r2SCAN run on ScNi3 (P-4m2, #115) finished: rigidity modulus = 77 GPa, modulus of elasticity = 200 GPa
r2SCAN run on Ta7Sn2H (I4/mmm, #139) finished: mean atomic volume = 17.3 Å³ per atom
r²SCAN+D4 run on TiTaTe4 (P2/m, #10) finished: mean atomic volume = 27.9 Å³ per atom
PET-MAD, on structures that it relaxed and DFT didn't run on Ca5As3 (P63/mcm), (10-12) surface (remark: on (10−12), N next to Ca, H to As) finished: co-adsorption energy of neighbouring NH3 fragments from a machine-learning interatomic potential at its own optimised geometries = -1.08 eV
r²SCAN+rVV10 run on BeF2(111) slab (P-1, #2) finished: E_surf = 0.52 J/m2
r2SCAN run on Y3Ni2RhAs3(312) slab (Cmcm, #63), non-spin-polarized finished: E_surf = 1.23 J/m2
r2SCAN run on CmB6 (Pm-3m, #221) finished: mean atomic volume = 9.9 Å³ per atom
r²SCAN+rVV10 run on Na2ZnTiSe4 (I-42m, #121) finished: rigidity modulus = 14 GPa, modulus of elasticity = 36 GPa
r2SCAN run on CaSi2 (I41/amd, #141) finished: bulk modulus K = 66 GPa
r2SCAN run on Gd3LuTi4O14 (R-3m, #166) finished: rigidity modulus = 108 GPa, modulus of elasticity = 275 GPa
r2SCAN run on D0c Pt3Al finished: crystal density = 17.23 g/cc, decomposition energy (negative if stable) = -32 meV atom⁻¹, crystal binding energy relative to isolated atoms = 5.89 eV/atom, total density of states (TDOS) at EF = 0.48 per eV per atom; vs expt.: Pt3Al (phase not stated): density = 17.453 g/cm³ (X-ray)
r2SCAN run on Ta2O5 (C2/m, #12) finished: ⟨γ⟩_Wulff = 0.77 J/m2, area fraction of the dominant facet family in the Wulff shape = 51 %, flatness of the Wulff construction = 2.26, degree of elongation of the equilibrium particle shape = 1.43, E_f of a 5 nm nanoparticle = -2.943 eV/atom
r2SCAN run on millerite (NiS) (R3m) finished: E_form = -0.45 eV/atom; vs expt.: formation enthalpy = -82 kJ/mol (millerite, 298.15 K)
r2SCAN run on NdCo9Si4 (I4/mcm, #140) finished: rigidity modulus = 79 GPa, modulus of elasticity = 209 GPa
r2SCAN run on CuZn3Zr4N8 (Cm, #8) finished: bulk modulus K = 181 GPa
r2SCAN run on Ni2Pt2Zn3Ge (P4/mmm, #123) finished: mean atomic volume = 13.1 Å³ per atom
r2SCAN run on CaAu2Zr3O8 (P-3m1, #164) finished: magnetic moment = 0.00 μB/atom
G0W0 with spin-orbit coupling run on Th2HfSe6 (P-31m) finished: calculated bandgap = 2.59 eV
r2SCAN run on CoNi3 (Cmmm, #65) finished: mean atomic volume = 10.6 Å³ per atom
PBE0 run on Li2BaGeS4 (I-42m, #121) finished: magnetic moment = 0.00 μB/atom
r2SCAN run on LaAsO4 (I41/amd, #141) finished: crystal density = 5.13 g/cc, decomposition energy (negative if stable) = 15 meV atom⁻¹, crystal binding energy relative to isolated atoms = 5.62 eV/atom
r2SCAN run on La4Ni3Ir (Pm, #6) finished: crystal density = 8.27 g/cc, decomposition energy (negative if stable) = 28 meV atom⁻¹, crystal binding energy relative to isolated atoms = 5.00 eV/atom, total density of states (TDOS) at EF = 0.71 per eV per atom
BEEF-vdW, with faces that a learned potential relaxed and DFT didn't run on GdInTeO6 (P321, #150) finished: formation energy of a 5 nm nanoparticle from MLIP-relaxed slabs (no DFT relaxation) = -1.789 eV/atom
r2SCAN run on Ca2HfO4(210) slab (P4122, #91) (remark: perhaps lowered by a distortion) finished: E_surf = 1.18 J/m2
r2SCAN run on KNbO2 (P-62m, #189) finished: crystal density = 5.18 g/cc, decomposition energy (negative if stable) = 128 meV atom⁻¹, crystal binding energy relative to isolated atoms = 5.46 eV/atom
r²SCAN+rVV10 run on K2BaSiTe4 (I-42m, #121) finished: calculated bandgap = 1.38 eV
r²SCANh run on TlLa16Ir15O48 (P-1) finished: calculated bandgap = 1.94 eV
r²SCAN+U run on Mo3O8 (C2/m, #12) finished: bulk modulus K = 25 GPa
r2SCAN run on NiCu4Be4Tl (P4/nmm, #129) finished: calculated bandgap = 0.00 eV
r2SCAN run on YHfN2 (P63/mmc, #194) (remark: the magnetic order is undecided) finished: maximum on-site magnetic moment = 0.05 μB, magnetic polarization J = 0.04 T, Fermi-level spin polarization magnitude = 20 %
r²SCAN+rVV10 run on CaMgTeSe (P21/m, #11) finished: mean atomic volume = 25.9 Å³ per atom
r2SCAN run on MgHgS2(110) slab (I-42d, #122) finished: IP = 6.35 eV